amorphous SiCN:H dielectric whose H atomic fraction is 39% (represented by Si36N22C28H54), reaction Si-C + H2 → Si-H + H-C of one molecule with one Si-C bond, for a representative 1.89 Å bond between the Si under attack (bound to 1 N, 3 C) and the leaving-group C (bound to 4 Si, at 89°, 104° and 132° to the bond) / transition-state theory on r2SCAN+rVV10 (remark: not checked against measurements; the glass is a bond-switching model; no tunnelling or back reaction) / log10 of the frequency factor in s⁻¹ at 900 °C, zero-point term included: 11.9
porous organosilicate glass (SiCOH) with two methyl groups to three Si (modelled as Si27C18O45H54), reaction Si-O + HBr → Si-Br + H-O of one molecule with one Si-O bond, at one 1.63 Å bond picked for a low product, with the attacked Si bonded to 3 O and 1 C, and the leaving O to 2 Si at an angle of 151° to the bond / transition-state theory on r2SCAN+rVV10 (remark: not checked against measurements; the glass is a bond-switching model; rough, as the saddle's unstable mode wasn't resolved; no tunnelling or back reaction) / log10 of the frequency factor in s⁻¹ at 25 °C, zero-point term included: 10.5 / common logarithm of the rate constant in s⁻¹ at T = 400 °C, given a molecule neighboring the bond: 2.3 / log₁₀ k_eff (effective rate per bond in s⁻¹, equilibrium with 1 bar gas, 400 °C): -2.3 / log10 of the frequency factor in s⁻¹ at 400 °C, zero-point term included: 11.2 / common logarithm of the rate constant in s⁻¹ at T = 900 °C, given a molecule neighboring the bond: 6.3 / log₁₀ k_eff (effective rate per bond in s⁻¹, equilibrium with 1 bar gas, 900 °C): 0.8